DFT results

Ca$_{6}$SO$_{2}$F$_{6}$ (P$\bar{3}$1m) by r²SCAN+D3(BJ) → heat of formation -3.69 eV per atom
HRhS2 (Pmn21) by r²SCAN+rVV10 (remark: doubtful: it includes the strain energy of another functional's geometry) → heat of formation -0.49 eV per atom
Mn2Fe5Co3 (P2/m) by rev-vdW-DF2 (remark: doubtful: it includes the strain energy of another functional's geometry) → heat of formation 0.04 eV per atom
FeBaSO$_{6}$ (P312) by HSE → heat of formation -1.60 eV per atom
lanthanum carbide LaC$_{2}$ (C2/m) by r²SCAN → heat of formation -0.39 eV per atom; vs measured: LaC2 (I4/mmm): formation enthalpy = -17 kcal/mol, or -0.246 eV/atom (298 K)
tin gold fluoride SnAu$_{2}$F$_{8}$ (P$\bar{1}$) by SevenNet-l3i5+D3(BJ) (machine-learned potential) → heat of formation -1.57 eV per atom
La$_{3}$CoGa$_{5}$ intermetallic (P$\bar{6}$2m) by PET-OMat-S (machine-learned potential) → heat of formation -0.54 eV per atom
nickel thallium selenide Ni$_{3}$Tl$_{2}$Se$_{2}$ (R$\bar{3}$m) by r²SCAN+rVV10 → heat of formation -0.24 eV per atom
YLuAsSb (R3m) by r²SCAN+D3(BJ) → heat of formation -1.54 eV per atom
NaIBr (Cm) by GGA-PBEsol → heat of formation -1.09 eV per atom
Be$_{3}$Mn$_{4}$S$_{6}$Se (R3m) by PET-OMat-S (machine-learned potential) → heat of formation -0.66 eV per atom
La$_{4}$Sc$_{4}$Sb$_{3}$As (Amm2) by HSE (remark: doubtful: it includes the strain energy of another functional's geometry) → heat of formation -0.81 eV per atom
Au3TaSe4 (Ima2) by PET-OMat-S (machine-learned potential) → heat of formation -0.18 eV per atom
CoPd$_{2}$CuSn$_{4}$ intermetallic (P3m1) by HSE (remark: doubtful: it includes the strain energy of another functional's geometry) → heat of formation -0.24 eV per atom
strontium calcium zirconium oxide Sr$_{3}$CaZr$_{4}$O$_{12}$ (P$\bar{4}$2m) by WC (remark: doubtful: it includes the strain energy of another functional's geometry) → heat of formation -3.37 eV per atom
Pt$_{4}$Ag$_{3}$Sn intermetallic (I4/mmm) by r²SCAN+rVV10 → heat of formation -0.17 eV per atom
PtCu5Al6 (Cmmm) by MACE-MPA-0 (machine-learned potential) (remark: doubtful: it relaxed to a cell whose proportions differ from the given one's by over 8%) → heat of formation -0.32 eV per atom
barium bismuth oxide Ba$_{2}$Bi$_{2}$O$_{7}$ (Imma) by MS-B86bl (remark: doubtful: it includes the strain energy of another functional's geometry) → heat of formation -1.55 eV per atom
Ta$_{2}$FeTeS$_{5}$ (Cm) by HSE (remark: doubtful: it includes the strain energy of another functional's geometry) → heat of formation -0.82 eV per atom
tungsten oxide WO$_{3}$ (R$\bar{3}$c) by GGA-PBEsol → heat of formation -2.16 eV per atom; vs measured: WO3 (yellow, P21/c): formation enthalpy = -840 kJ/mol (298 K)
yttrium cobalt oxide Y$_{2}$Co$_{2}$O$_{5}$ (P4$_{2}$/m) by GGA-PBEsol → heat of formation -2.39 eV per atom
calcium cobalt arsenide Ca$_{2}$Co$_{3}$As$_{4}$ (P4mm) by r²SCAN → heat of formation -0.63 eV per atom
TaW$_{3}$S$_{2}$Se$_{4}$Te$_{2}$ (P3m1) by LDA (remark: doubtful: it includes the strain energy of another functional's geometry) → heat of formation -0.60 eV per atom
NiHgC6N6 (Fm-3m) by GGA-PBEsol → heat of formation 0.64 eV per atom